According to DFT (LDA), a Mn dopant on a Cr site (6-fold site) in dichromium pentafluoride in C2/c (1/8 substitution) has an average nearest-neighbor distance at the 6-coordinate dopant site of 2.105 Å and a ΔV_atom/V_atom of 0.348 %.
At the DFT-PBE level, an Al dopant on a Ge site (site 3 of 3) in ordered NiSi0.25Ge0.75 in Pm (16.7% Al substitution) shows an average nearest-neighbor distance at the 6-coordinate dopant site of 2.453 Å and a ΔV_atom/V_atom of -0.526 %.
At the DFT-PBE level, a Sb dopant on a Te site in CoNiTe2 (cobalt nickel telluride) in P-3m1 (5.56% Sb substitution) (remark: doubtful) shows an average nearest-neighbor distance at the 6-coordinate dopant site of 2.635 Å.
At the DFT-PBE level, a Cd dopant on a Cu site (site 2 of 2) in Cu2S3O12 in R-3 (1/4 substitution) shows an average nearest-neighbor distance at the 6-coordinate dopant site of 2.301 Å and a ΔV_atom/V_atom of 2.097 %.